Q: What does SevenNet-l3i5 (machine-learned potential) give for Ge2ZrSiO6 (space group Pmm2)?
A: The atomic volume is 12.9 Å³/atom.

Task: estimate the optB88-vdW result for Y2Sn2O5Se2 (space group I4/mmm) (at 4 GPa).
Answer: atomic volume 17.2 Å³/atom

Q: What does PBEsol give for orthorhombic BaSnTi<sub>2</sub>O<sub>6</sub> (space group Pmm2, no. 25)?
A: The atomic volume is 13.0 Å³/atom.

Task: estimate the PET-OMat-S (machine-learned potential) result for In4As3Sb (space group Amm2) (-1.5% biaxial strain in the (001) plane).
Answer: atomic volume 30.9 Å³/atom

Task: estimate the PBE+U result for Mn2HgF6 (space group P42/mnm).
Answer: atomic volume 14.9 Å³/atom

Task: estimate the PBEsol result for monoclinic AgBi<sub>2</sub>S<sub>3</sub>Br (space group P2<sub>1</sub>/m, no. 11).
Answer: atomic volume 23.3 Å³/atom

Task: estimate the LDA result for hexagonal Zn<sub>2</sub>InAlO<sub>5</sub> (space group P6<sub>3</sub>/mmc, no. 194) (-1% equibiaxial strain in (0001)).
Answer: atomic volume 10.9 Å³/atom

Task: estimate the rev-vdW-DF2 result for In3PAs2 (space group I-4m2).
Answer: atomic volume 28.6 Å³/atom